Simulation summary

r²SCAN+rVV10 gives Pu3PaNa3Se8 [R-3m] an electron density of states mass of 17 m_e, an effective density of conduction states at 300 K of 1.8e+21 per cm³, a distance to the next conduction band of its spin of 0.00 eV, a distance to the conduction bottom of the other spin of 1.01 eV, a hole mass of 40 m_e and a hole density of states mass of 7.3 m_e. r²SCAN+rVV10 gives CsAs [P-62m] an energy above hull of 24 meV/atom, a cohesive energy of 2.52 eV/atom and a density of 4.65 g/cm³. r²SCAN+U predicts that Li2Ni2PdO6 [C2/m] has a mean electron mass of 2.00 electron masses. r2SCAN meta-GGA gives CaCo3Si2 [P6/mmm] a states at the Fermi level of 0.46 per eV per atom. HSE06 hybrid DFT gives ordered Sr3SbAs0.5P0.5 [P2_1/c] a computed band gap of 1.6 eV. r²SCAN+SOC gives SrCs2As2O6 [R-3m] a r2SCAN gap with the coupling of 4.12 eV. r²SCAN+rVV10 gives C15H15Cl2N5OPd [P-1] a field gradient Vzz (O) of -15.2 ×10²¹ V/m², a field gradient's asymmetry (O) of 0.12, a quadrupole coupling size (O) of 9.39 MHz and a highest NQR line (O) of 2.81 MHz. r2SCAN meta-GGA gives AgCu4Mg5 [P4/mmm] an elastic constant (C11) of 101 GPa, an elastic constant (C12) of 61.3 GPa, an elastic constant (C13) of 64.8 GPa, an elastic constant (C33) of 96.7 GPa, an elastic constant (C44) of 66.3 GPa and an elastic constant (C66) of 62.6 GPa.